Calculated properties

ZnBa2O3 (space group C2/c), Co_Zn, substituted fraction x = 1/4 by WC (remark: doubtful) → calculated widest gap near the Fermi level 0.681 eV
1T-PtS2 (space group P-3m1), Fe_Pt, 16.7% Fe doping by r2SCAN0 → calculated widest gap near the Fermi level 0.750 eV, net spin moment of the cell 2 μB, largest spin moment on one atom 1.396 μB [expt.: undoped PtS2 (P-3m1): band gap = 0.95 eV]
cubic NiO, Br_O, substituted fraction x = 1/16 by r2SCAN+rVV10 (remark: not the ground state) → calculated widest gap near the Fermi level 0.299 eV, calculated gap between filled and empty levels 0.000 eV [expt.: undoped NiO (rocksalt, Fm-3m): band gap = 4.2 eV]
RbGeBr2I (space group P21/m), neutral Vac_I, supercell of 30 atoms by HSE06 → calculated widest gap near the Fermi level 1.962 eV, calculated gap between filled and empty levels 1.361 eV, net spin moment of the cell 1 μB, largest spin moment on one atom 0.361 μB
Sb2Se2Te (space group R3m) by HSE06+D3(BJ) → calculated widest gap near the Fermi level 0.443 eV, calculated gap between filled and empty levels 0.443 eV
Pt2SSe3, neutral S-on-Se antisite (site 6 of 6) in a sheet, 36-atom cell by WC → calculated widest gap near the Fermi level 1.424 eV, calculated gap between filled and empty levels 1.424 eV
B5P2As2Sb (space group R3m), Si_As (site 2 of 2), substituted fraction x = 1/6 by GFN1-xTB (tight binding) → calculated widest gap near the Fermi level 0.991 eV, calculated gap between filled and empty levels 0.000 eV
AgRuSr2O6 (space group R3) by HSE06 → calculated widest gap near the Fermi level 0.964 eV, calculated gap between filled and empty levels 0.964 eV, largest spin moment on one atom 1.495 μB
SrS2O6, Cl_S in a sheet, 25% Cl doping by HSE06 → calculated widest gap near the Fermi level 2.706 eV, calculated gap between filled and empty levels 2.706 eV, net spin moment of the cell 1 μB, largest spin moment on one atom 0.168 μB
1T-TiS2 (space group P-3m1) by HLE17 → calculated widest gap near the Fermi level 0.222 eV, calculated gap between filled and empty levels 0.222 eV [expt.: band gap = 0.3 eV (CdI2 type, single crystal)]
ivsite (Na3HS2O8), P_O (site 2 of 8), substituted fraction x = 1/32 by PBEsol (remark: doubtful: the cell isn't fully relaxed) → calculated widest gap near the Fermi level 2.433 eV, calculated gap between filled and empty levels 1.041 eV
Rb2AsP2 (space group Fmmm), neutral Vac_As, supercell of 30 atoms by HSE06 → calculated widest gap near the Fermi level 0.542 eV, calculated gap between filled and empty levels 0.542 eV, net spin moment of the cell 1 μB, largest spin moment on one atom 0.142 μB